DFT results

[r²SCAN] amorphous Ga-Zn oxide (Ga:Zn = 1:1), O atom (bonded to 1 Ga and 3 Zn at 1.84 to 2.20 Å), defect-free, quenched sample 8 (remark: such values missed their lab check; a learned potential made the glass; the sign means little, as η is near 1): NQCC C_Q for ¹⁷O = -3.34 MHz, quadrupolar asymmetry = 0.92
[r²SCAN] indium zinc oxide (amorphous, 1 In per 1 Zn), O atom (bonded to 1 In and 2 Zn; 3.03 Å from the defect) at interstitial H (charge +1; as a hydroxyl; nearest metals Zn at 2.3 Å, Zn at 2.3 Å, Zn at 2.6 Å, Zn at 2.9 Å and In at 3.0 Å) (remark: such values missed their lab check; a learned potential made the glass): NQCC C_Q for ¹⁷O = 3.41 MHz, quadrupolar asymmetry = 0.44
[r²SCAN] a-InGaZnO (In:Ga:Zn = 1:4:1), O atom (bonded to 1 In, 2 Ga and 1 Zn at 1.88 to 2.40 Å), pristine structure from quench run 5 (remark: such values missed their lab check; a learned potential made the glass): NQCC C_Q for ¹⁷O = -4.16 MHz, quadrupolar asymmetry = 0.46
[r²SCAN] indium zinc oxide (amorphous, 5 In per 1 Zn), O atom (bonded to 3 In; 3.04 Å from the defect) at an O vacancy (charge +2; the missing O was bonded to 4 In; nearest metals In at 2.2 Å, In at 2.2 Å, In at 2.4 Å, In at 2.4 Å and In at 3.0 Å) (remark: such values missed their lab check; a learned potential made the glass): NQCC C_Q for ¹⁷O = 5.97 MHz, quadrupolar asymmetry = 0.42
[r²SCAN] indium gallium oxide (amorphous, 1 In per 2 Ga), O atom (bonded to 2 In and 2 Ga; 3.95 Å from the defect) at an O vacancy (charge +2; the missing O was bonded to 2 In and 2 Ga; nearest metals Ga at 2.3 Å, In at 2.4 Å, Ga at 2.4 Å, In at 2.4 Å and Ga at 3.3 Å) (remark: such values missed their lab check; a learned potential made the glass): NQCC C_Q for ¹⁷O = -3.39 MHz, quadrupolar asymmetry = 0.55
[LAK on r2SCAN geometries] a-InGaZnO (In:Ga:Zn = 3:1:1), O atom (bonded to 3 In and 1 Zn; 2.59 Å from the defect) at an O vacancy holding one H (charge -1; as H on metal; the missing O was bonded to 2 In, 1 Ga and 1 Zn; nearest metals Zn at 2.0 Å, Ga at 2.1 Å, In at 2.3 Å, In at 2.5 Å and In at 3.2 Å) (remark: such values missed their lab check; a learned potential made the glass; it may ionize in a larger cell; metals trap two of the electrons, and in HSE06 such forms are almost never as stable as charge +1): NQCC C_Q for ¹⁷O = 2.01 MHz
[HSE06 on r2SCAN geometries] indium gallium oxide (amorphous, 2 In per 1 Ga), O atom (bonded to 3 In and 1 Ga; 3.90 Å from the defect) at an O vacancy (charge +2; the missing O was bonded to 2 In and 1 Ga; nearest metals Ga at 2.0 Å, In at 2.2 Å, In at 2.6 Å, In at 3.0 Å and Ga at 3.4 Å) (remark: such values missed their lab check; a learned potential made the glass): NQCC C_Q for ¹⁷O = -2.53 MHz
[HSE06 on r2SCAN geometries] amorphous In-Ga oxide (In:Ga = 1:1), O atom (bonded to 1 In and 2 Ga; to 1 In and 3 Ga without the defect; 2.14 Å from the defect) at an O vacancy holding two H (charge +2; as one H on metal and a hydroxyl; the missing O was bonded to 2 In and 2 Ga; nearest metals Ga at 2.0 Å, In at 2.3 Å, Ga at 2.3 Å, In at 3.0 Å and In at 3.3 Å) (remark: such values missed their lab check; a learned potential made the glass): NQCC C_Q for ¹⁷O = 4.32 MHz
[LAK on r2SCAN geometries] gallium zinc oxide (amorphous, 1 Ga per 2 Zn), O atom (of a hydroxyl; neighbours Ga at 2.02 Å (which has 4 O), Zn at 2.03 Å (4 O), Zn at 2.24 Å (5 O); H at 0.970 Å; 0.97 Å from the defect) at an O vacancy holding two H (charge +2; as one H on metal and a hydroxyl; the missing O was bonded to 1 Ga and 3 Zn; nearest metals Ga at 1.7 Å, Zn at 2.3 Å, Zn at 2.8 Å, Zn at 3.0 Å and Zn at 3.4 Å) (remark: such values missed their lab check; a learned potential made the glass): NQCC C_Q for ¹⁷O = -6.08 MHz, quadrupolar asymmetry = 0.32
[HSE06 on r2SCAN geometries] a-InGaZnO (In:Ga:Zn = 2:1:3), O atom (bonded to 1 Ga and 3 Zn at 1.89 to 2.18 Å), pristine structure from quench run 5 (remark: such values missed their lab check; a learned potential made the glass; the sign means little, as η is near 1): NQCC C_Q for ¹⁷O = -1.16 MHz
[HSE06 on r2SCAN geometries] gallium zinc oxide (amorphous, 5 Ga per 1 Zn), O atom (bonded to 2 Ga and 1 Zn; 3.92 Å from the defect) at an O vacancy (charge 0; the missing O was bonded to 3 Ga; nearest metals Ga at 1.5 Å, Ga at 1.7 Å, Ga at 2.4 Å, Ga at 3.1 Å and Ga at 3.4 Å) (remark: such values missed their lab check; a learned potential made the glass): NQCC C_Q for ¹⁷O = 5.30 MHz
[HSE06 on r2SCAN geometries] a-InGaZnO (In:Ga:Zn = 1:3:6), O atom (bonded to 4 Zn; 3.88 Å from the defect) at an O vacancy (charge +2; the missing O was bonded to 1 Ga and 3 Zn; nearest metals Zn at 2.2 Å, Ga at 2.3 Å, Zn at 2.5 Å, Zn at 2.6 Å and Ga at 3.1 Å) (remark: such values missed their lab check; a learned potential made the glass; includes a lasting rearrangement of the glass): NQCC C_Q for ¹⁷O = 2.22 MHz
[r²SCAN] a-InGaZnO (In:Ga:Zn = 3:2:1), O atom (bonded to 2 In and 2 Zn at 1.98 to 2.15 Å), pristine structure from quench run 5 (remark: such values missed their lab check; a learned potential made the glass): NQCC C_Q for ¹⁷O = -1.81 MHz, quadrupolar asymmetry = 0.49
[r²SCAN] Ga₂O₃ (amorphous), O atom (bonded to 4 Ga; to 3 Ga without the defect; 1.74 Å from the defect) at an O vacancy (charge +2; the missing O was bonded to 3 Ga; nearest metals Ga at 1.8 Å, Ga at 2.1 Å, Ga at 2.4 Å, Ga at 2.8 Å and Ga at 3.3 Å) (remark: such values missed their lab check; a learned potential made the glass; the structure isn't a minimum in HSE06; includes a lasting rearrangement of the glass): NQCC C_Q for ¹⁷O = 3.28 MHz, quadrupolar asymmetry = 0.69
[LAK on r2SCAN geometries] amorphous InGaZnO4 of low density (5.24 g/cm³), O atom (bonded to 1 In and 2 Ga; 3.67 Å from the defect) at interstitial H (charge +1; as a hydroxyl; nearest metals Ga at 2.4 Å, In at 2.6 Å, Zn at 2.7 Å, Ga at 2.9 Å and Zn at 3.4 Å) (remark: such values missed their lab check; a learned potential made the glass): NQCC C_Q for ¹⁷O = 5.51 MHz
[HSE06 on r2SCAN geometries] amorphous In-Zn oxide (In:Zn = 2:1), O atom (of a hydroxyl; neighbours In at 2.17 Å (which has 6 O), In at 2.20 Å (6 O); H at 0.972 Å; 0.97 Å from the defect) at interstitial H (charge -1; as a hydroxyl; nearest metals In at 2.4 Å, In at 2.6 Å, Zn at 2.7 Å, Zn at 2.7 Å and In at 2.8 Å) (remark: such values missed their lab check; a learned potential made the glass; it may ionize in a larger cell; metals trap two of the electrons, and in HSE06 such forms are almost never as stable as charge +1): NQCC C_Q for ¹⁷O = -5.49 MHz, quadrupolar asymmetry = 0.61
[LAK on r2SCAN geometries] a-InGaZnO (In:Ga:Zn = 5:1:3), O atom (bonded to 3 In and 1 Zn; 3.34 Å from the defect) at an O vacancy holding one H (charge -1; as H on metal; the missing O was bonded to 3 In and 1 Zn; nearest metals In at 2.0 Å, In at 2.0 Å, Zn at 2.3 Å, In at 2.5 Å and In at 3.7 Å) (remark: such values missed their lab check; a learned potential made the glass; it may ionize in a larger cell; metals trap two of the electrons, and in HSE06 such forms are almost never as stable as charge +1): NQCC C_Q for ¹⁷O = -2.60 MHz
[r²SCAN] indium gallium oxide (amorphous, 1 In per 5 Ga), O atom (bonded to 1 In and 2 Ga at 1.83 to 2.09 Å), pristine structure from quench run 6 (remark: such values missed their lab check; a learned potential made the glass): NQCC C_Q for ¹⁷O = 5.26 MHz, quadrupolar asymmetry = 0.78
[LAK on r2SCAN geometries] gallium zinc oxide (amorphous, 1 Ga per 5 Zn), O atom (bonded to 4 Zn; 3.25 Å from the defect) at an O vacancy (charge 0; the missing O was bonded to 4 Zn; nearest metals Zn at 1.6 Å, Zn at 1.7 Å, Zn at 1.7 Å, Zn at 2.0 Å and Zn at 3.1 Å) (remark: such values missed their lab check; a learned potential made the glass): NQCC C_Q for ¹⁷O = 2.49 MHz
[r²SCAN] indium zinc oxide (amorphous, 1 In per 5 Zn), O atom (bonded to 4 Zn; 2.58 Å from the defect) at an O vacancy holding two H (charge +2; as one H on metal and a hydroxyl; the missing O was bonded to 4 Zn; nearest metals Zn at 1.9 Å, Zn at 2.0 Å, Zn at 2.2 Å, Zn at 2.4 Å and Zn at 2.7 Å) (remark: such values missed their lab check; a learned potential made the glass): NQCC C_Q for ¹⁷O = -2.95 MHz, quadrupolar asymmetry = 0.66
[LAK on r2SCAN geometries] amorphous Ga-Zn oxide (Ga:Zn = 2:1), O atom (bonded to 3 Ga and 1 Zn; 2.93 Å from the defect) at an O vacancy (charge +2; the missing O was bonded to 3 Ga; nearest metals Ga at 2.3 Å, Ga at 2.4 Å, Ga at 2.7 Å, Zn at 2.9 Å and Ga at 3.1 Å) (remark: such values missed their lab check; a learned potential made the glass; includes a lasting rearrangement of the glass): NQCC C_Q for ¹⁷O = 4.24 MHz
[HSE06 on r2SCAN geometries] a-InGaZnO (In:Ga:Zn = 2:1:2), O atom (bonded to 2 In and 1 Ga; 3.99 Å from the defect) at an O vacancy with one H 2.2 Å away (charge -1; as H on metal; the missing O was bonded to 2 In and 1 Zn; the metals nearest to the vacant site are Zn at 1.7 Å, In at 2.0 Å, In at 2.4 Å, Zn at 2.9 Å and Ga at 3.5 Å) (remark: such values missed their lab check; a learned potential made the glass; metals trap two of the electrons, and in HSE06 such forms are almost never as stable as charge +1): NQCC C_Q for ¹⁷O = 4.88 MHz
[r²SCAN] a-InGaZnO (In:Ga:Zn = 1:2:1), O atom (bonded to 1 In, 1 Ga and 2 Zn; 2.95 Å from the defect) at an O vacancy holding one H (charge -1; as H on metal; the missing O was bonded to 2 In and 1 Ga; nearest metals Zn at 1.6 Å, Ga at 1.7 Å, In at 2.3 Å, In at 2.5 Å and In at 3.7 Å) (remark: such values missed their lab check; a learned potential made the glass; metals trap two of the electrons, and in HSE06 such forms are almost never as stable as charge +1): NQCC C_Q for ¹⁷O = 2.87 MHz, quadrupolar asymmetry = 0.21
[r²SCAN] amorphous In-Ga-Zn oxide (In:Ga:Zn = 5:1:6), O atom (bonded to 1 In, 1 Ga and 2 Zn; to 1 In, 1 Ga and 1 Zn without the defect; 2.16 Å from the defect) at an O vacancy (charge +2; the missing O was bonded to 4 Zn; nearest metals Zn at 2.0 Å, Zn at 2.1 Å, Zn at 2.1 Å, Zn at 2.3 Å and Ga at 3.3 Å) (remark: such values missed their lab check; a learned potential made the glass): NQCC C_Q for ¹⁷O = 3.88 MHz, quadrupolar asymmetry = 0.51